DFT results

Calculations on a (100) film of HfZrCoAs (about 10 Å thick (on the ordered crystal's own axes), with Bi for the outermost As) with HSE06 hybrid DFT yield a work function of 4.05 eV.
Calculations on a neutral Ga-on-Sn antisite in CuGaSnSe4 (I-4) (35-atom cell, from the pure elements) with vdW-DF3-opt1 (remark: doubtful: it includes the strain energy of another functional's geometry) yield a formation energy E_f of -0.18 eV.
Calculations on a neutral Al-on-La antisite (Al_{La}) in tetragonal La2Pd4AuAl3 (P-4m2) (pure-element reservoirs, 40-atom supercell) with r2SCAN meta-GGA yield a formation energy E_f of 2.52 eV.
With r2SCAN+SOC, we obtain for orthorhombic BaPdAgSb2 (Cmme) a density of states within about 0.4 eV of the Fermi energy of 0.362 states/eV per atom.
With vdW-DF-cx, we obtain for tetragonal SrNi2Si2N (I4/mmm) a density of states within about 0.2 eV of the Fermi energy of 0.330 states/eV per atom.
With DFT-LDA, we obtain for Cr-site Zn (Zn_{Cr}) (site 1 of 2) in rhombohedral ScVCr2O6 (R3) (1 in every 8 substituted) a net spin magnetic moment per cell of 14 Bohr magnetons and a maximum local spin moment of 2.606 Bohr magnetons.
With HSE06 hybrid DFT, we obtain for monoclinic SrCa3Cd4P6 (Cm) a calculated E_gap of 1.30 eV.
With r2SCAN meta-GGA, we obtain for the (110) surface of Ta2MoFe (Fm-3m) (4.4 Å film) a specific surface energy of 2.79 J/m^2.
With r2SCAN+rVV10, we obtain for NbW3SSe7 (Pm) a density of states within about 0.4 eV of the Fermi energy of 0.330 states/eV per atom.
With GGA-PBEsol, we obtain for monoclinic Pt5PdCu6 (P2/m) a density of states within about 0.4 eV of the Fermi energy of 1.051 states/eV per atom.
Calculations on the (100) facet of tetragonal MgIn2Ga2 (P4/mbm) (thickness t = 3.6 Å) with WC yield a work function of 3.64 eV.
Calculations on tetragonal Ni2AlO4 (I4_1/amd) with HISS yield a maximum local spin moment of 1.530 Bohr magnetons.
With HSE06 hybrid DFT, we obtain for tetragonal Nb4NiP (P4/mcc) a calculated E_gap of 0.00 eV.
With HSE06 hybrid DFT, we obtain for Zn substituting for Co in Co3NiAs3S5 (R3) (1 in 6) a density of states within about 0.4 eV of the Fermi energy of 0.286 states/eV per atom.
Calculations on the (11-20) surface of Zr2TaC2N (P3m1) (9.7 Å film) with r2SCAN meta-GGA yield a specific surface energy of 3.07 J/m^2.
With r2SCAN meta-GGA, we obtain for Cu-site Li (Li_{Cu}) (site 1 of 2) in tetragonal AuCu3 (I4/mmm) (1 in every 24 substituted) a density of states within about 0.4 eV of the Fermi energy of 0.284 states/eV per atom.